Calculated properties

decomposition of surface-bound IrF6 to surface-bound IrF5 and fluorine adatom on Ir(100) by harmonic transition-state theory on optB88-vdW//rev-vdW-DF2 (remark: the same calculation in rev-vdW-DF2 missed its lab check on barriers) => log10 of the forward rate constant in s⁻¹ at 200 °C 12.2, log10 of the forward rate constant in s⁻¹ at 300 °C 12.3, log10 of the forward rate constant in s⁻¹ at 400 °C 12.4, base-10 logarithm of the per-site reverse rate constant in s⁻¹ at 300 °C and unit coverages 0.4, log10 of the reactive uptake coefficient per gas-surface collision at T = 300 °C 0.0
the reaction Si3H8* → SiH3SiHSiH3* + H* on Si-terminated MnP-type RhSi(011) (axes b < a < c) precovered with 8.8 Cl per nm², 1.58 nm² cell by harmonic transition-state theory on rev-vdW-DF2 (remark: this method missed its lab check on clean surfaces' barriers; the barrier may be far too high, as the path may not begin at the reactant's lowest pose; the layer rearranges into a higher form than its reference, and a lower one may exist; the barrier may be too low, as DFT didn't follow the whole path) => log10 of the forward rate constant in s⁻¹ at 200 °C 6.7, log10 of the forward rate constant in s⁻¹ at 300 °C 7.7, log10 of the forward rate constant in s⁻¹ at 400 °C 8.4, decadic logarithm of the reactive sticking coefficient at 300 °C in the absence of blocking by the layer -5.3
reaction Hf(N(CH3)2)2* + H* → Hf(N(CH3)2)* + HN(CH3)2* on Hf/N-terminated HfN(100) by harmonic transition-state theory on rev-vdW-DF2 (remark: this method missed its lab check on barriers; the saddle is only one stage's, and another may be higher; a much lower path may exist; DFT didn't follow the whole path) => 200 °C forward rate constant per site at unit coverages, log10(k/s⁻¹) -12.6, 300 °C forward rate constant per site at unit coverages, log10(k/s⁻¹) -8.0, 400 °C forward rate constant per site at unit coverages, log10(k/s⁻¹) -4.8, base-10 logarithm of the per-site reverse rate constant in s⁻¹ at 300 °C and unit coverages 8.1
decomposition of surface-bound CF2O to surface-bound CFO and fluorine adatom on Rh(100) by harmonic transition-state theory on rev-vdW-DF2 (remark: this method missed its lab check on barriers) => log10 of the forward rate constant in s⁻¹ at 200 °C 11.9, log10 of the forward rate constant in s⁻¹ at 300 °C 12.1, log10 of the forward rate constant in s⁻¹ at 400 °C 12.3, base-10 logarithm of the per-site reverse rate constant in s⁻¹ at 300 °C and unit coverages 3.6, log10 of the reactive uptake coefficient per gas-surface collision at T = 300 °C 0.0
Si3H8* + Cl* → SiH3SiH2SiH2* + HCl* on Si-terminated NiSi2(111) with a Cl precoverage of 8.7 per nm², surface cell area 1.15 nm² by harmonic transition-state theory on optB88-vdW//rev-vdW-DF2 (remark: the same calculation in rev-vdW-DF2 missed its lab check on clean surfaces' barriers; the surface itself rearranges; the layer rearranges into a higher form than its reference, and a lower one may exist; the barrier may be too high, as the path starts above the reactants' lowest state; only an estimate, as no saddle converged) => 200 °C forward rate constant per site at unit coverages, log10(k/s⁻¹) -15.2, 300 °C forward rate constant per site at unit coverages, log10(k/s⁻¹) -10.5, 400 °C forward rate constant per site at unit coverages, log10(k/s⁻¹) -7.2, base-10 logarithm of the per-site reverse rate constant in s⁻¹ at 300 °C and unit coverages -4.9
reaction Ru(dmpd)2* + O* → Ru(CH3C(CH)CHC(CH2)CH3)(dmpd)* + OH* on Ru(0001), dmpd: 2,4-dimethylpentadienyl by harmonic transition-state theory on optB88-vdW//rev-vdW-DF2 (remark: the same calculation in rev-vdW-DF2 missed its lab check on barriers; a lower path, on which other bonds change too, may exist; the barrier may be far too high, as the path may not begin at the reactant's lowest pose) => 200 °C forward rate constant per site at unit coverages, log10(k/s⁻¹) -2.3, 300 °C forward rate constant per site at unit coverages, log10(k/s⁻¹) 0.4, 400 °C forward rate constant per site at unit coverages, log10(k/s⁻¹) 2.3
reaction Ni(dmap)2* → Ni(dmap)* + dmap* on Ni/Si-terminated NiSi(010) (axes b < a < c), dmap: 1-dimethylamino-2-propoxide by harmonic transition-state theory on r²SCAN+rVV10//rev-vdW-DF2 (remark: the same calculation in rev-vdW-DF2 missed its lab check on barriers) => log10 of the forward rate constant in s⁻¹ at 200 °C 13.0, log10 of the forward rate constant in s⁻¹ at 300 °C 13.1, log10 of the forward rate constant in s⁻¹ at 400 °C 13.1, base-10 logarithm of the per-site reverse rate constant in s⁻¹ at 300 °C and unit coverages -6.9, log10 of the reactive uptake coefficient per gas-surface collision at T = 300 °C 0.0
the reaction Al(C2H5)(dmap)* → Al(C2H5)* + dmap* on Al-terminated Ni2Al3(10-11), dmap: 1-dimethylamino-2-propoxide by harmonic transition-state theory on rev-vdW-DF2 (remark: this method missed its lab check on barriers; DFT didn't follow the whole path) => log10 of the forward rate constant in s⁻¹ at 200 °C 4.7, log10 of the forward rate constant in s⁻¹ at 300 °C 6.2, log10 of the forward rate constant in s⁻¹ at 400 °C 7.2, base-10 logarithm of the per-site reverse rate constant in s⁻¹ at 300 °C and unit coverages 4.3